Relaxed structures from a DFT study of these cases:
- a regular C-C bond with added H near the interface of SiO2 on the polar faces of 4H-SiC (model 4)
- a regular C-C bond near the interface of SiO2 on the polar faces of 4H-SiC (model 4)

They can include metastable forms and reference structures, such as a clean host or a free molecule. Learned potentials proposed many of the starting structures, and made any amorphous part.

A periodic cell (C92H9O62Si118, charge -2, net moment 1 μB), relaxed in r2SCAN:
281
Lattice="11.0972 0 0 -0.4268 11.089 0 -0.2095 -0.4619 25.8273" pbc="T T T"
C 8.882 4.122 0.635
C 10.21 9.214 0.551
C 1.644 0.393 0.708
C 9.735 1.124 0.715
C 6.71 1.916 0.682
C 0.759 3.329 0.706
C 7.177 9.96 0.684
C 4.18 10.664 0.734
C 3.767 2.574 0.827
C 5.919 4.715 0.809
C 2.945 5.534 0.774
C -0.046 6.28 0.76
C 8.044 7.032 0.788
C 5.071 7.737 0.824
C 2.182 8.558 0.757
Si 6.316 0.148 1.262
Si 8.449 2.372 1.304
Si 10.591 4.57 1.346
Si 1.678 6.788 1.312
Si 9.767 7.521 1.317
Si 0.805 9.744 1.314
Si 8.917 10.46 1.266
Si 3.349 0.841 1.382
Si 0.348 1.607 1.35
Si 2.478 3.818 1.361
Si 7.625 5.304 1.376
Si 4.643 6.007 1.369
Si 6.77 8.24 1.392
Si 5.444 3.056 1.522
Si 3.839 8.97 1.517
C 6.347 0.129 3.192
C 0.362 1.603 3.231
C 8.471 2.35 3.211
C 10.602 4.557 3.233
C 1.661 6.79 3.22
C 9.765 7.528 3.219
C 0.798 9.726 3.209
C 8.912 10.462 3.177
C 3.353 0.846 3.265
C 2.491 3.813 3.253
C 7.625 5.293 3.259
C 4.652 6.019 3.263
C 6.777 8.258 3.267
C 3.812 8.988 3.347
C 5.479 3.062 3.35
Si 9.751 1.098 3.85
Si 1.635 0.364 3.875
Si 6.779 1.828 3.895
Si 3.758 2.574 3.919
Si 0.784 3.326 3.875
Si 8.902 4.063 3.876
Si 5.923 4.804 3.918
Si 2.929 5.541 3.874
Si -0.053 6.289 3.855
Si 8.057 7.023 3.883
Si 5.089 7.74 3.923
Si 2.075 8.5 3.884
Si 10.185 9.25 3.857
Si 7.204 9.99 3.85
Si 4.23 10.73 3.902
C 9.748 1.102 5.743
C -0.062 6.283 5.739
C 10.178 9.243 5.745
C 1.645 0.365 5.757
C 6.775 1.834 5.776
C 3.769 2.579 5.786
C 0.779 3.319 5.757
C 8.898 4.057 5.759
C 5.922 4.795 5.788
C 2.928 5.543 5.756
C 8.051 7.018 5.763
C 5.069 7.754 5.79
C 2.064 8.504 5.762
C 7.198 9.982 5.75
C 4.222 10.725 5.779
Si 8.051 0.609 6.405
Si 5.063 1.355 6.423
Si 2.063 2.093 6.402
Si 10.17 2.822 6.399
Si 7.198 3.559 6.417
Si 4.206 4.304 6.401
Si 1.212 5.048 6.375
Si 9.329 5.786 6.388
Si 6.343 6.521 6.409
Si 3.351 7.27 6.395
Si 0.353 8.007 6.391
Si 8.475 8.743 6.39
Si 5.495 9.485 6.412
Si 2.504 10.23 6.398
Si 10.606 10.967 6.381
C -0.064 -0.117 8.281
C 8.044 0.603 8.305
C 5.059 1.347 8.319
C 2.062 2.105 8.287
C 10.163 2.819 8.293
C 7.193 3.557 8.312
C 4.2 4.3 8.28
C 1.207 5.045 8.258
C 9.316 5.775 8.278
C 6.324 6.513 8.297
C 3.345 7.269 8.275
C 0.355 8.008 8.282
C 8.466 8.742 8.284
C 5.49 9.482 8.309
C 2.501 10.232 8.286
Si 1.653 0.385 8.91
Si 9.746 1.094 8.942
Si 3.771 2.584 8.935
Si 0.77 3.331 8.915
Si 8.9 4.056 8.941
Si 5.899 4.781 8.927
Si 2.918 5.535 8.885
Si -0.07 6.269 8.893
Si 8.032 7.009 8.899
Si 5.049 7.756 8.923
Si 2.071 8.505 8.9
Si 10.175 9.25 8.903
Si 7.201 9.972 8.941
Si 4.207 10.709 8.949
Si 6.768 1.835 8.953
C 2.921 5.535 10.734
C 1.672 0.403 10.784
C 9.749 1.089 10.848
C 6.776 1.831 10.849
C 3.765 2.594 10.817
C 0.754 3.34 10.786
C 8.902 4.065 10.844
C 5.892 4.768 10.813
C -0.066 6.274 10.764
C 8.027 7.005 10.768
C 5.051 7.753 10.815
C 2.073 8.512 10.772
C 10.188 9.26 10.782
C 7.213 9.968 10.842
C 4.218 10.7 10.852
Si 9.751 7.517 11.337
Si 0.372 1.622 11.42
Si 7.587 5.279 11.43
Si 4.601 6.012 11.401
Si 1.651 6.768 11.36
Si 6.767 8.242 11.433
Si 0.813 9.774 11.382
Si 6.361 0.102 11.489
Si 3.386 0.887 11.472
Si 8.488 2.341 11.492
Si 5.457 3.035 11.484
Si 2.453 3.838 11.46
Si 10.608 4.588 11.51
Si 3.758 8.965 11.481
Si 8.916 10.447 11.517
C 2.271 3.995 13.217
C 1.642 6.826 13.191
C 9.723 7.542 13.155
C 0.845 9.864 13.229
C 0.376 1.648 13.28
C 7.513 5.27 13.315
C 4.564 5.997 13.27
C 6.77 8.227 13.326
C 6.385 0.082 13.395
C 3.506 0.9 13.393
C 8.524 2.349 13.414
C 5.45 2.919 13.408
C 3.749 8.916 13.444
C 10.533 4.659 13.512
C 8.93 10.422 13.544
Si 2.828 5.543 13.838
Si 8.083 7.004 13.823
Si 1.719 0.478 13.888
Si 0.773 3.389 13.942
Si 5.766 4.729 13.912
Si -0.029 6.517 13.936
Si 5.079 7.662 13.919
Si 10.346 9.135 13.945
Si 9.825 1.11 13.997
Si 6.842 1.814 14.004
Si 8.815 4.128 14.027
Si 1.879 8.483 13.951
Si 4.234 10.637 13.967
C 4.213 2.157 14.1
Si 7.165 9.91 14.063
H 3.439 2.9 14.267
H 4.54 1.828 15.092
C 0.352 8.05 15.175
O 8.413 6.965 15.443
O 1.56 0.551 15.542
O 5.601 4.872 15.549
O 2.78 5.541 15.493
O 5.357 7.488 15.549
O 10.079 1.188 15.641
O 7.018 1.86 15.647
O 0.8 3.108 15.609
O 4.276 10.535 15.619
O 8.552 4.33 15.669
O 6.818 9.819 15.708
Si 0.476 1.608 16.163
H 0.323 8.11 16.256
Si 8.419 5.731 16.494
Si 5.573 6.192 16.509
Si 5.488 10.137 16.613
Si 2.876 5.5 17.087
Si 6.754 1.792 17.226
O 7.009 6.011 17.306
O 9.742 5.735 17.423
O 4.276 6.269 17.493
O 6.255 0.307 17.569
O 5.549 2.812 17.564
O 1.422 6.07 17.565
O 0.564 1.513 17.764
O 3.21 4.084 17.823
O 4.917 9.138 17.789
O 8.03 1.976 18.227
Si -0.053 6.203 18.232
Si 4.475 3.417 18.598
O -0.367 7.766 18.571
O 10.503 10.397 19.116
Si 0.247 0.893 19.209
Si 4.587 9.61 19.312
O 3.934 -0.273 19.429
O 3.749 2.288 19.46
O 5.392 4.305 19.632
O 0.012 5.257 19.573
Si -0.023 8.963 19.6
O 1.58 9.01 19.743
O 10.128 1.78 19.833
Si 8.508 1.963 19.785
O 5.942 10.021 20.036
O 1.595 0.935 20.111
Si 3.215 0.967 20.167
O 2.241 6.473 20.236
O 4.023 8.371 20.205
O 7.92 3.378 20.369
Si 2.52 8.027 20.621
O 7.967 0.766 20.753
Si 6.433 3.894 20.818
Si 1.067 5.468 20.761
O 8.246 9.271 20.931
O 10.576 8.51 21.078
Si 7.067 10.351 21.099
O 1.791 4.162 21.398
O 5.798 2.611 21.567
O 3.663 1.077 21.734
O 8.584 6.752 21.714
O 6.543 5.152 21.829
Si 9.158 8.265 21.794
O 0.389 6.193 22.041
O 2.136 8.223 22.2
Si 4.575 2.165 22.503
O 6.564 10.081 22.616
Si 7.488 6.104 22.727
O 3.777 3.51 22.927
Si 2.435 4.374 22.893
Si 1.39 7.036 23.037
O 2.614 5.956 23.288
O 6.63 7.377 23.346
O 9.191 8.568 23.397
Si 6.246 8.943 23.734
O 5.208 1.55 23.868
O 8.229 5.167 23.864
O 4.638 9.039 23.934
O 7.648 2.55 24.039
O 2.967 -0.343 24.136
O 0.997 1.437 24.104
O 10.118 3.253 24.082
O 1.464 3.931 24.076
O -0.021 10.066 24.071
O 0.326 7.474 24.175
Si 10.37 8.688 24.523
Si 8.648 3.729 24.576
Si 1.472 0.008 24.686
Si 0.468 2.847 24.695
Si 6.269 2.278 24.862
Si 3.466 9.627 24.874
O 7.043 9.443 25.049
O 5.738 3.838 25.211
O 2.456 8.325 25.182
H 9.529 0.672 25.443
H 2.773 5.083 25.512
H -0.261 5.802 25.493
H 7.795 6.575 25.525
H 3.623 2.123 25.561
H 4.804 7.281 25.559

A periodic cell (C92H9O62Si118, charge -1), relaxed in r2SCAN:
281
Lattice="11.0972 0 0 -0.4268 11.089 0 -0.2095 -0.4619 25.8273" pbc="T T T"
C 8.882 4.119 0.64
C 10.211 9.213 0.551
C 1.644 0.392 0.707
C 9.736 1.12 0.716
C 6.709 1.914 0.682
C 0.76 3.327 0.708
C 7.176 9.958 0.69
C 4.18 10.664 0.739
C 3.767 2.573 0.826
C 5.919 4.713 0.806
C 2.945 5.532 0.775
C -0.045 6.277 0.758
C 8.044 7.029 0.786
C 5.071 7.734 0.824
C 2.182 8.558 0.762
Si 6.314 0.149 1.258
Si 0.349 1.606 1.344
Si 8.448 2.369 1.297
Si 10.592 4.567 1.341
Si 1.679 6.786 1.305
Si 9.768 7.518 1.308
Si 0.803 9.745 1.309
Si 8.919 10.457 1.261
Si 3.348 0.84 1.376
Si 2.478 3.815 1.356
Si 7.626 5.302 1.371
Si 4.643 6.004 1.363
Si 6.77 8.235 1.387
Si 5.444 3.054 1.515
Si 3.841 8.969 1.514
C 6.35 0.127 3.194
C 0.363 1.598 3.231
C 8.47 2.348 3.209
C 10.602 4.557 3.233
C 1.662 6.79 3.217
C 9.764 7.524 3.214
C 0.796 9.726 3.211
C 8.913 10.461 3.181
C 3.355 0.846 3.263
C 5.476 3.059 3.347
C 2.49 3.812 3.253
C 7.624 5.293 3.258
C 4.655 6.016 3.262
C 6.776 8.254 3.266
C 3.811 8.986 3.345
Si 9.75 1.103 3.843
Si -0.054 6.291 3.849
Si 1.642 0.363 3.869
Si 6.779 1.832 3.889
Si 3.759 2.573 3.914
Si 0.782 3.324 3.872
Si 8.902 4.061 3.874
Si 5.924 4.798 3.913
Si 2.932 5.542 3.868
Si 8.062 7.023 3.875
Si 5.086 7.742 3.917
Si 2.076 8.499 3.884
Si 10.185 9.239 3.851
Si 7.203 9.985 3.85
Si 4.23 10.727 3.899
C 9.752 1.103 5.738
C -0.059 6.285 5.737
C 10.185 9.245 5.739
C 7.203 9.984 5.744
C 1.646 0.368 5.754
C 6.779 1.836 5.774
C 3.774 2.579 5.784
C 0.785 3.321 5.753
C 8.903 4.056 5.757
C 5.924 4.799 5.784
C 2.929 5.544 5.75
C 8.056 7.019 5.758
C 5.075 7.754 5.783
C 2.072 8.505 5.761
C 4.224 10.726 5.776
Si 8.057 0.609 6.408
Si 5.068 1.355 6.425
Si 2.066 2.097 6.404
Si 10.178 2.824 6.399
Si 7.203 3.563 6.415
Si 4.208 4.308 6.4
Si 1.217 5.049 6.378
Si 9.333 5.782 6.388
Si 6.348 6.523 6.413
Si 3.358 7.269 6.394
Si 0.364 8.01 6.388
Si 8.48 8.748 6.385
Si 5.501 9.488 6.409
Si 2.508 10.232 6.397
Si 10.609 10.969 6.389
C -0.055 -0.111 8.28
C 8.056 0.609 8.299
C 5.068 1.354 8.316
C 2.07 2.11 8.287
C 10.175 2.822 8.295
C 7.202 3.562 8.305
C 4.21 4.306 8.277
C 1.216 5.051 8.257
C 9.326 5.778 8.275
C 6.336 6.522 8.291
C 3.357 7.272 8.274
C 0.365 8.012 8.277
C 8.481 8.745 8.272
C 5.502 9.488 8.301
C 2.512 10.237 8.281
Si 1.66 0.388 8.912
Si 9.753 1.099 8.95
Si 3.78 2.589 8.932
Si 0.779 3.339 8.918
Si 8.908 4.058 8.944
Si 5.912 4.792 8.922
Si 2.927 5.539 8.883
Si -0.062 6.275 8.89
Si 8.043 7.014 8.897
Si 5.061 7.764 8.926
Si 2.082 8.511 8.9
Si 10.185 9.256 8.902
Si 7.215 9.974 8.935
Si 4.218 10.712 8.95
Si 6.779 1.839 8.955
C 2.923 5.538 10.738
C 1.676 0.408 10.78
C 6.778 1.834 10.836
C 3.772 2.598 10.815
C 0.764 3.353 10.798
C 8.903 4.061 10.842
C 5.901 4.783 10.797
C -0.063 6.279 10.757
C 8.037 7.009 10.761
C 5.057 7.762 10.812
C 2.083 8.515 10.769
C 10.196 9.264 10.776
C 7.225 9.967 10.822
C 4.224 10.705 10.84
C 9.752 1.095 10.851
Si 9.756 7.523 11.335
Si 0.371 1.621 11.43
Si 2.474 3.832 11.421
Si 7.596 5.284 11.428
Si 4.614 6.024 11.404
Si 1.653 6.779 11.351
Si 6.778 8.247 11.432
Si 0.82 9.777 11.379
Si 6.373 0.099 11.48
Si 3.395 0.883 11.479
Si 8.477 2.335 11.526
Si 5.474 3.052 11.475
Si 10.596 4.595 11.499
Si 3.768 8.978 11.499
Si 8.922 10.449 11.519
C 9.739 7.54 13.15
C 1.653 6.793 13.184
C 0.863 9.859 13.222
C 6.411 0.045 13.35
C 0.374 1.644 13.286
C 5.441 2.988 13.349
C 2.36 3.924 13.278
C 7.534 5.272 13.307
C 4.577 6.015 13.272
C 6.786 8.222 13.32
C 3.507 0.918 13.378
C 8.477 2.325 13.437
C 10.556 4.652 13.499
C 3.76 8.942 13.461
C 8.944 10.415 13.54
H 3.1 3.232 13.689
Si 8.096 7.002 13.822
Si 1.738 0.48 13.888
Si 5.783 4.74 13.9
Si 2.863 5.579 13.865
Si -0.023 6.516 13.938
Si 5.089 7.688 13.927
Si 1.909 8.481 13.938
Si 10.362 9.136 13.939
Si 9.795 1.113 14.008
Si 0.741 3.365 13.966
Si 8.807 4.09 14.023
Si 4.264 10.726 14
Si 6.656 1.779 14.06
C 4.503 1.945 14.127
Si 7.176 9.909 14.055
H 4.064 2.363 15.032
C 0.378 8.047 15.163
O 8.435 6.966 15.437
O 1.568 0.54 15.539
O 5.615 4.873 15.536
O 2.791 5.521 15.504
O 5.376 7.488 15.549
O 10.084 1.175 15.647
O 0.809 3.091 15.615
O 4.28 10.494 15.637
O 7.043 1.883 15.669
O 8.58 4.334 15.659
O 6.831 9.823 15.698
Si 0.479 1.583 16.172
H 0.357 8.111 16.245
Si 8.442 5.731 16.488
Si 5.595 6.188 16.505
Si 5.504 10.129 16.62
Si 2.892 5.505 17.106
Si 6.745 1.793 17.237
O 7.029 6.005 17.298
O 9.765 5.739 17.413
O 4.297 6.266 17.488
O 6.268 0.3 17.575
O 5.532 2.804 17.578
O 1.439 6.09 17.562
O 0.576 1.499 17.769
O 3.207 4.092 17.846
O 4.949 9.128 17.806
Si -0.038 6.213 18.232
O 8.014 1.985 18.25
Si 4.473 3.416 18.617
O -0.359 7.773 18.572
O 10.496 10.399 19.13
Si 0.246 0.893 19.22
Si 4.593 9.621 19.317
O 3.93 -0.268 19.413
O 3.74 2.299 19.488
O 5.397 4.306 19.645
O 0.027 5.26 19.567
Si -0.023 8.966 19.607
O 10.133 1.792 19.833
Si 8.511 1.97 19.799
O 1.579 9.017 19.759
O 1.593 0.932 20.123
O 5.928 10.057 20.065
Si 3.213 0.962 20.169
O 2.25 6.48 20.245
O 4.028 8.384 20.215
O 7.928 3.383 20.395
Si 2.525 8.035 20.629
O 7.991 0.77 20.779
Si 6.436 3.892 20.83
Si 1.075 5.47 20.759
O 8.23 9.26 20.936
O 10.57 8.506 21.082
Si 7.071 10.361 21.113
O 1.796 4.164 21.4
O 5.801 2.605 21.576
O 3.667 1.058 21.739
O 8.581 6.744 21.721
Si 9.151 8.258 21.791
O 6.534 5.145 21.851
O 0.389 6.189 22.041
O 2.139 8.224 22.211
Si 4.573 2.155 22.5
O 6.577 10.086 22.637
Si 7.485 6.1 22.734
O 3.775 3.498 22.935
Si 2.44 4.372 22.892
Si 1.391 7.03 23.034
O 2.615 5.953 23.296
O 6.635 7.375 23.364
O 9.189 8.562 23.399
Si 6.254 8.942 23.741
O 5.205 1.543 23.872
O 8.228 5.167 23.877
O 4.645 9.034 23.949
O 7.652 2.544 24.046
O 2.969 -0.346 24.141
O 0.999 1.435 24.107
O 10.119 3.252 24.089
O 1.468 3.932 24.082
O -0.022 10.064 24.073
O 0.333 7.472 24.181
Si 10.372 8.683 24.514
Si 8.649 3.728 24.575
Si 1.473 0.006 24.68
Si 0.472 2.848 24.691
Si 6.267 2.274 24.856
Si 3.469 9.626 24.875
O 7.047 9.442 25.064
O 5.738 3.836 25.213
O 2.457 8.327 25.198
H 9.533 0.667 25.443
H 2.772 5.079 25.512
H -0.258 5.798 25.491
H 7.793 6.57 25.522
H 3.622 2.123 25.559
H 4.805 7.278 25.559

A periodic cell (C92H9O62Si118, charge +1), relaxed in r2SCAN:
281
Lattice="11.0972 0 0 -0.4268 11.089 0 -0.2095 -0.4619 25.8273" pbc="T T T"
C 8.885 4.119 0.644
C 10.213 9.212 0.555
C 1.645 0.392 0.711
C 9.738 1.121 0.719
C 6.713 1.915 0.688
C 0.762 3.328 0.712
C 7.176 9.962 0.68
C 4.18 10.664 0.742
C 3.769 2.573 0.83
C 5.922 4.714 0.811
C 2.947 5.532 0.779
C -0.043 6.277 0.762
C 8.047 7.029 0.79
C 5.071 7.734 0.826
C 2.182 8.559 0.765
Si 6.316 0.15 1.252
Si 0.351 1.606 1.342
Si 8.451 2.37 1.295
Si 10.594 4.567 1.339
Si 1.68 6.786 1.303
Si 9.77 7.518 1.307
Si 0.804 9.746 1.308
Si 8.92 10.457 1.253
Si 3.349 0.84 1.374
Si 2.479 3.815 1.353
Si 7.628 5.302 1.371
Si 4.645 6.004 1.361
Si 6.771 8.237 1.378
Si 5.446 3.054 1.515
Si 3.842 8.97 1.512
C 6.351 0.127 3.197
C 0.365 1.597 3.236
C 8.472 2.348 3.213
C 10.604 4.556 3.238
C 1.664 6.789 3.222
C 9.767 7.522 3.219
C 0.797 9.724 3.217
C 8.914 10.46 3.183
C 3.356 0.846 3.268
C 2.492 3.812 3.258
C 7.626 5.292 3.265
C 4.658 6.016 3.267
C 6.778 8.255 3.266
C 3.812 8.985 3.35
C 5.478 3.059 3.352
Si 9.752 1.103 3.837
Si -0.051 6.29 3.844
Si 10.186 9.238 3.845
Si 7.205 9.984 3.843
Si 1.644 0.361 3.864
Si 6.781 1.831 3.882
Si 3.761 2.572 3.908
Si 0.785 3.323 3.867
Si 8.906 4.06 3.87
Si 5.927 4.797 3.909
Si 2.934 5.541 3.862
Si 8.064 7.023 3.869
Si 5.088 7.741 3.911
Si 2.078 8.497 3.88
Si 4.231 10.726 3.892
C 9.754 1.102 5.744
C -0.055 6.282 5.745
C 10.185 9.241 5.745
C 7.203 9.983 5.748
C 1.648 0.365 5.759
C 6.78 1.836 5.778
C 3.776 2.577 5.789
C 0.789 3.319 5.759
C 8.908 4.054 5.765
C 5.927 4.798 5.789
C 2.932 5.541 5.757
C 8.058 7.018 5.763
C 5.076 7.753 5.79
C 2.075 8.5 5.768
C 4.225 10.725 5.78
Si 8.056 0.608 6.399
Si 5.07 1.353 6.414
Si 2.068 2.094 6.394
Si 10.184 2.822 6.394
Si 7.208 3.562 6.406
Si 4.212 4.306 6.391
Si 1.222 5.046 6.374
Si 9.336 5.782 6.381
Si 6.351 6.522 6.406
Si 3.36 7.264 6.39
Si 0.366 8.008 6.381
Si 8.479 8.748 6.379
Si 5.503 9.487 6.401
Si 2.51 10.228 6.388
Si 10.609 10.965 6.379
C -0.058 -0.118 8.28
C 8.053 0.609 8.303
C 5.069 1.351 8.322
C 2.073 2.102 8.291
C 10.187 2.821 8.31
C 7.209 3.562 8.31
C 4.216 4.302 8.282
C 1.224 5.044 8.271
C 9.331 5.779 8.281
C 6.34 6.522 8.296
C 3.36 7.261 8.288
C 0.366 8.008 8.283
C 8.476 8.747 8.281
C 5.5 9.488 8.307
C 2.512 10.229 8.286
Si 1.656 0.376 8.89
Si 9.752 1.093 8.932
Si 6.781 1.841 8.94
Si 3.782 2.587 8.909
Si 0.795 3.333 8.916
Si 8.917 4.059 8.93
Si 5.921 4.791 8.908
Si 2.935 5.526 8.882
Si -0.057 6.271 8.882
Si 8.046 7.015 8.89
Si 5.064 7.764 8.914
Si 2.083 8.501 8.891
Si 10.181 9.25 8.893
Si 7.209 9.978 8.932
Si 4.215 10.709 8.936
C 1.664 0.389 10.769
C 9.745 1.088 10.844
C 6.78 1.841 10.843
C 3.779 2.589 10.812
C 0.792 3.34 10.842
C 8.921 4.061 10.843
C 5.914 4.783 10.799
C 2.939 5.516 10.774
C -0.05 6.269 10.764
C 8.041 7.011 10.766
C 5.061 7.767 10.815
C 2.085 8.498 10.776
C 10.188 9.253 10.78
C 7.21 9.979 10.84
C 4.215 10.705 10.85
Si 1.662 6.762 11.349
Si 9.762 7.512 11.334
Si 3.368 0.87 11.44
Si 0.361 1.589 11.404
Si 2.507 3.808 11.412
Si 7.615 5.287 11.418
Si 4.643 6.033 11.386
Si 6.782 8.252 11.43
Si 0.811 9.753 11.363
Si 6.356 0.116 11.483
Si 8.485 2.34 11.49
Si 5.481 3.059 11.45
Si 10.615 4.588 11.487
Si 3.766 8.976 11.482
Si 8.913 10.44 11.512
C 1.699 6.708 13.196
C 9.765 7.5 13.156
C 0.855 9.801 13.212
C 0.337 1.568 13.264
C 7.575 5.269 13.305
C 4.648 6.042 13.261
C 6.799 8.242 13.324
C 6.358 0.113 13.386
C 3.418 1.007 13.359
C 8.475 2.346 13.419
C 5.339 2.998 13.37
C 2.678 3.631 13.413
C 10.643 4.607 13.498
C 3.749 8.967 13.468
C 8.921 10.396 13.548
C 3.841 2.516 13.804
Si 8.112 7.01 13.833
Si 1.681 0.409 13.886
Si 5.834 4.764 13.913
Si 2.998 5.609 13.872
Si 5.122 7.722 13.941
Si 1.912 8.442 13.948
Si 10.355 9.099 13.95
Si 9.762 1.074 14.014
Si 6.75 1.844 14.02
Si 0.712 3.217 13.956
Si 8.851 4.102 14.033
Si 0.01 6.481 13.959
Si 4.206 10.741 13.986
Si 7.142 9.93 14.075
H 2.416 3.905 14.46
H 3.842 2.513 14.898
C 0.394 8.014 15.167
O 8.442 6.967 15.444
O 1.505 0.456 15.531
O 5.637 4.891 15.536
O 2.825 5.487 15.496
O 10.046 1.171 15.644
O 6.935 1.91 15.645
O 0.822 3.006 15.596
O 5.383 7.492 15.552
O 4.252 10.676 15.627
O 8.605 4.337 15.654
O 6.758 9.849 15.697
Si 0.448 1.512 16.202
H 0.389 8.075 16.249
Si 8.463 5.734 16.505
Si 5.615 6.201 16.524
Si 5.447 10.205 16.633
Si 2.899 5.52 17.133
Si 6.727 1.843 17.248
O 7.047 6.006 17.304
O 9.794 5.728 17.401
O 1.439 6.104 17.523
O 4.304 6.284 17.481
O 6.263 0.348 17.588
O 5.51 2.848 17.567
O 0.559 1.463 17.781
O 4.853 9.184 17.761
O 3.199 4.105 17.852
O 8.021 2.039 18.211
Si -0.025 6.21 18.249
Si 4.458 3.424 18.646
O -0.357 7.766 18.569
O 10.486 10.383 19.139
Si 0.228 0.872 19.252
Si 4.576 9.611 19.322
O 3.941 -0.263 19.465
O 3.718 2.286 19.47
O 0.052 5.234 19.555
Si -0.024 8.954 19.621
O 5.379 4.314 19.66
O 1.579 9.011 19.748
O 10.109 1.782 19.827
Si 8.489 1.979 19.785
O 5.968 9.969 19.998
O 1.581 0.928 20.136
Si 3.201 0.967 20.2
O 2.242 6.471 20.223
O 4.02 8.359 20.191
O 7.909 3.39 20.38
Si 2.518 8.023 20.624
O 7.929 0.767 20.716
Si 6.426 3.896 20.848
Si 1.086 5.452 20.767
O 8.271 9.295 20.941
O 10.579 8.479 21.088
Si 7.063 10.344 21.083
O 1.821 4.156 21.405
O 5.792 2.6 21.572
O 8.564 6.755 21.715
O 3.644 1.087 21.762
Si 9.153 8.261 21.8
O 6.529 5.147 21.863
O 0.393 6.174 22.039
O 2.135 8.215 22.201
Si 4.575 2.165 22.521
O 6.547 10.074 22.599
Si 7.481 6.108 22.742
Si 2.453 4.375 22.906
O 3.797 3.518 22.959
Si 1.388 7.025 23.035
O 2.618 5.958 23.301
O 6.63 7.38 23.372
O 9.187 8.559 23.407
Si 6.244 8.947 23.732
O 5.212 1.541 23.881
O 8.23 5.175 23.881
O 4.638 9.034 23.949
O 7.657 2.548 24.046
O 2.969 -0.341 24.144
O 0.991 1.434 24.109
O 10.124 3.264 24.092
O 1.478 3.93 24.089
O -0.02 10.06 24.075
O 0.331 7.467 24.18
Si 10.374 8.68 24.515
Si 8.652 3.735 24.573
Si 1.471 0.007 24.679
Si 0.474 2.85 24.691
Si 6.276 2.276 24.86
Si 3.466 9.628 24.875
O 7.04 9.465 25.052
O 5.744 3.836 25.22
O 2.454 8.33 25.203
H 9.536 0.671 25.446
H 2.774 5.08 25.516
H -0.256 5.798 25.495
H 7.798 6.566 25.526
H 3.625 2.123 25.564
H 4.801 7.278 25.56
